With GGA-PBE, we obtain for a neutral magnesium antisite on the zinc site (Mg_Zn) in MgZnO2 [P3m1, #156] (simulation box of 36 atoms) a mean radial shift ⟨Δr⟩ of the defect's first neighbours (negative if inward) of -0.021 Å and a maximum change in position of a host atom of 0.039 Å.
Calculations on a neutral germanium vacancy (V_Ge) (site 2 of 3) in Ge3Si3N8 [Pm, #6] (simulation box of 28 atoms) with LDA yield a mean radial shift ⟨Δr⟩ of the defect's first neighbours (negative if inward) of -0.019 Å and a maximum change in position of a host atom of 0.203 Å.
Calculations on a neutral silicon vacancy (V_Si) (next to 2 Si and 2 Sn) in SnSi3 [P-4m2, #115] (simulation box of 32 atoms) with GGA-PBE yield a mean radial shift ⟨Δr⟩ of the defect's first neighbours (negative if inward) of -0.182 Å and a maximum change in position of a host atom of 0.452 Å.
Calculations on a neutral niobium antisite on the tantalum site (Nb_Ta) in Ta2NbC3 [I4/mmm, #139] (simulation box of 30 atoms) with GGA-PBE yield a mean radial shift ⟨Δr⟩ of the defect's first neighbours (negative if inward) of 0.015 Å and a maximum change in position of a host atom of 0.020 Å.
Calculations on a neutral molybdenum vacancy (V_Mo) (site 2 of 2) in WMo3N4 [P-3m1, #164] (simulation box of 32 atoms) with GGA-PBEsol yield a mean radial shift ⟨Δr⟩ of the defect's first neighbours (negative if inward) of 0.001 Å and a maximum change in position of a host atom of 0.093 Å.
Calculations on a neutral magnesium vacancy (V_Mg) in MgZnGe2O6 [R3, #146] (simulation box of 40 atoms) with GGA-PBEsol yield a mean radial shift ⟨Δr⟩ of the defect's first neighbours (negative if inward) of 0.072 Å and a maximum change in position of a host atom of 0.173 Å.
With GGA-PBE, we obtain for a neutral chlorine vacancy (V_Cl) in beta-InCl (simulation box of 24 atoms) a mean radial shift ⟨Δr⟩ of the defect's first neighbours (negative if inward) of -0.204 Å and a maximum change in position of a host atom of 0.506 Å.
Calculations on a neutral S vacancy (next to 3 In) in rhombohedral ZnIn2S4 [R3m] (28-atom cell) with PBE+D3(BJ) yield a mean radial shift ⟨Δr⟩ of the defect's first neighbours (negative if inward) of -0.308 Å and a maximum change in position of a host atom of 0.308 Å.
Calculations on a neutral germanium vacancy (V_Ge) (next to 4 Ge) in Ge3C [P-4m2, #115] (simulation box of 32 atoms) with GGA-PBE yield a mean radial shift ⟨Δr⟩ of the defect's first neighbours (negative if inward) of -0.251 Å and a maximum change in position of a host atom of 0.441 Å.
With GGA-PBEsol, we obtain for a neutral iridium antisite on the aluminum site (Ir_Al) in IrCoAl2 [P4/mmm, #123] (simulation box of 32 atoms) a mean radial shift ⟨Δr⟩ of the defect's first neighbours (negative if inward) of 0.014 Å and a maximum change in position of a host atom of 0.080 Å.
With GGA-PBEsol, we obtain for a neutral gallium antisite on the indium site (Ga_In) (site 2 of 2) in In3GaP2As2 [Amm2, #38] (simulation box of 32 atoms) a mean radial shift ⟨Δr⟩ of the defect's first neighbours (negative if inward) of -0.135 Å and a maximum change in position of a host atom of 0.141 Å.
With LDA, we obtain for a neutral La vacancy in KLaTi2O6 [P4/mmm] (40-atom cell) a mean radial shift ⟨Δr⟩ of the defect's first neighbours (negative if inward) of 0.105 Å and a maximum change in position of a host atom of 0.127 Å.
Calculations on a neutral oxygen vacancy (V_O) (site 3 of 5) in In2GeSiO7 [Cm, #8] (simulation box of 33 atoms) with GGA-PBEsol yield a mean radial shift ⟨Δr⟩ of the defect's first neighbours (negative if inward) of -0.369 Å and a maximum change in position of a host atom of 0.545 Å.
Calculations on a neutral gallium vacancy (V_Ga) in In2GaAlN4 [Pm, #6] (simulation box of 32 atoms) with GGA-PBE yield a mean radial shift ⟨Δr⟩ of the defect's first neighbours (negative if inward) of 0.257 Å and a maximum change in position of a host atom of 0.289 Å.
Calculations on a neutral S vacancy in In4TeSe2S [R3m] (32-atom cell) with PBE+D3(BJ) yield a mean radial shift ⟨Δr⟩ of the defect's first neighbours (negative if inward) of -0.275 Å and a maximum change in position of a host atom of 0.277 Å.
With GGA-PBEsol, we obtain for a neutral lithium vacancy (V_Li) in α-LiAlO2 (simulation box of 28 atoms) a mean radial shift ⟨Δr⟩ of the defect's first neighbours (negative if inward) of 0.051 Å and a maximum change in position of a host atom of 0.058 Å.